*MoO2Br2 → *MoO2Br + *Br on CH3*-precovered Mo(321), 7.2 CH3* nm⁻² (periodic surface cell of 1.11 square nanometres) was studied in rev-vdW-DF2 (remark: the layer rearranges into a higher form than its reference, and a lower one may exist; the search may have missed a lower arrangement of the layer; further bonds break past the saddle), where its length of the breaking Mo-Br bond in the transition state equals 3.23 Å, its magnitude of the imaginary vibrational wavenumber at the saddle point, slab kept rigid equals 154 cm-1, its net Bader charge of the adsorbate at the transition state equals -2.29 e and its zero-point energy contribution to the forward activation barrier equals -0.02 eV.